First-principles data

crystal, space group, method, remark, bulk modulus B_0 [GPa]
orthorhombic In7Sn5, Pmm2, hybrid DFT (HSE06), -, 43
CaLa2Zn, P4mm, DFT (PBEsol), -, 29
Ag2AlGaSTe3, P1, hybrid DFT (HSE06), -, 48
monoclinic BaCuSbTe3, P21/m, DFT (PBEsol), -, 34
monoclinic ordered ScPtGa1.5Al0.5, Cm, DFT (PBEsol), -, 129
tetragonal Hf4FeZn, P4/mmm, DFT (r2SCAN), "doubtful: a missing or small moment may come from starting with too little spin, or none", 130
AgGa2AsSeS, C2221, DFT (r2SCAN), -, 65
hexagonal Y3MnAl3Si2, P-62m, DFT (PBEsol), not the ground state, 98